harmonic transition-state theory on rev-vdW-DF2 run on reaction Ru(PhEt)(chd)* → Ru(cyclo[CH2CHCHCHCHCH])(PhEt)* + H* on Ru(0001), PhEt: ethylbenzene, chd: 1,3-cyclohexadiene (remark: this method missed its lab check on barriers) finished: log10(k_1/s⁻¹), forward step, T = 200 °C = 1.7, log10(k_1/s⁻¹), forward step, T = 300 °C = 3.7, log10(k_1/s⁻¹), forward step, T = 400 °C = 5.2, log10 of the backward rate constant in site⁻¹ s⁻¹ at 300 °C and unit coverages = -16.9, log₁₀ of the surface reaction probability per collision from the gas phase at 300 °C = 0.0
harmonic transition-state theory on RPBE//rev-vdW-DF2 run on MoO(CH3)Cl2* → MoOCl2* + CH3* on Mo(110) (remark: a bond is so stretched that an adsorbate may be little more than its pieces; the barrier may be far too high, as the path may not begin at the reactant's lowest pose; further bonds break past the saddle) finished: log10(k_1/s⁻¹), forward step, T = 200 °C = 6.0, log10(k_1/s⁻¹), forward step, T = 300 °C = 7.1, log10(k_1/s⁻¹), forward step, T = 400 °C = 7.9
harmonic transition-state theory on r2SCAN+rVV10//rev-vdW-DF2 run on H2O(a) → OH(a) + H(a) on the Rh(111) surface with a preadsorbed oxygen density of 11.9 atoms/nm², surface cell area 1.01 nm² (remark: the same calculation in rev-vdW-DF2 missed its lab check on clean surfaces' barriers; the slab's lower magnetic state isn't used) finished: log10(k_1/s⁻¹), forward step, T = 200 °C = -2.3, log10(k_1/s⁻¹), forward step, T = 300 °C = 0.3, log10(k_1/s⁻¹), forward step, T = 400 °C = 2.1, log10 of the backward rate constant in site⁻¹ s⁻¹ at 300 °C and unit coverages = 11.6, log10 of the reactive sticking coefficient at 300 °C, neglecting site blocking by the layer = -8.3
harmonic transition-state theory on optB88-vdW//rev-vdW-DF2 run on CCHCH(C)O* → CCHCHC* + O* on Ir(211) (remark: the same calculation in rev-vdW-DF2 missed its lab check on barriers) finished: log10(k_1/s⁻¹), forward step, T = 200 °C = 9.5, log10(k_1/s⁻¹), forward step, T = 300 °C = 10.2, log10(k_1/s⁻¹), forward step, T = 400 °C = 10.7, log10 of the backward rate constant in site⁻¹ s⁻¹ at 300 °C and unit coverages = -0.3